Computed values

Calculations on the bond scission of adsorbed MoO2 that gives MoO* and O* on molybdenum (110) with rev-vdW-DF2 (remark: the saddle has no imaginary mode on a rigid slab; an earlier saddle may be higher) yield a stretched Mo-O bond length in the TS geometry (bond breaking) of 3.15 Å, a net Bader charge of the adsorbate at the transition state of -1.80 e and a ΔE_ZPE‡ for the forward reaction of 0.00 eV.